diamond cubic Si (No. 227), C_Si–Cl_i center, charge -1, Cs but nearly C3v symmetry, local vibrational mode: the highest of 3 | PBEsol at r2SCAN's lattice | harmonic vibrational frequency (64-site supercell, single k-point): 707 cm^-1
beta-Si3N4, P_Si–P_Si center, charge -2, C1 symmetry, local vibrational mode: the highest of 4 found about its light atoms, mainly a stretch of N-P | r2SCAN meta-GGA (remark: further local modes may be missing) | ω_harm: 1295 cm^-1 | harmonic vibrational frequency with one ¹⁴N atom 1.53 Å from the defect's P replaced by ¹⁵N: 1262 cm^-1
alpha-cristobalite SiO2 (101) surface carrying 4.9 × 10¹⁴ single silanols/cm², band of the bend of OH bonded to Si (mixed with the Si-O stretch of OH bonded to Si; motion of the slab's own bonds; the higher in wavenumber of 2 such; 4 modes per cell) at the reacting site before the step O-H* + SiPh(OMe)3 → O-SiPh(OMe)2* + MeOH, supercell cross-section 1.6 nm² | r2SCAN+rVV10 (remark: such values missed their lab check in r2SCAN+rVV10) | ω_harm (intensity-weighted mean): 959 cm^-1 | harmonic vibrational frequency upon H-to-D isotopic substitution: 733 cm^-1
corundum (Al2O3), Ge_Al–H_i center, charge -1, C3 symmetry, local vibrational mode: the 2nd highest of 2, a bend or wag of H across its bonds to Ge and Al, 2-fold degenerate | PBEsol at r2SCAN's lattice | ω_harm: 1115 cm^-1